Simulation summary

r²SCAN predicts that rhombohedral AgBi<sub>2</sub>IrO<sub>6</sub> (R3) has a solar absorptance α<sub>s</sub> (opaque) of 70 %, a light transmittance τ<sub>v</sub> of a 10 nm layer of 70 %, a width of the hyperbolic frequency range of 0.05 eV and an average imaginary part of the interband relative permittivity (800–2500 nm) of 13.